Calculated properties

| Formula | Case | Functional | Remark | Mean initial-state ΔEB(O 1s) for the 3 sites with 2 In + 1 Zn coordination (zero at the mean of all O sites) [eV] | Mean initial-state ΔEB(O 1s) for the 12 sites with 2 In + 2 Zn coordination (zero at the mean of all O sites) [eV] | Mean initial-state ΔEB(O 1s) for the 4 sites with 2 In + 3 Zn coordination (zero at the mean of all O sites) [eV] | Mean initial-state ΔEB(O 1s) for the 3 sites with 1 In + 2 Zn coordination (zero at the mean of all O sites) [eV] | Mean initial-state ΔEB(O 1s) for the 16 sites with 1 In + 3 Zn coordination (zero at the mean of all O sites) [eV] | Initial-state O 1s core-level shift (CLS) from the mean binding energy of all O sites, averaged over the 35 with 4 Zn nearest neighbours [eV] |
|---|---|---|---|---|---|---|---|---|---|
| amorphous ternary oxide containing indium and zinc in a mole ratio of 1 to 5 | 78 O atoms, defect-free, melt-quenched sample 5 | DFT (r2SCAN) | not checked against measurements; a learned potential made the glass | -0.28 | -0.02 | 0.33 | -0.27 | 0.05 | -0.01 |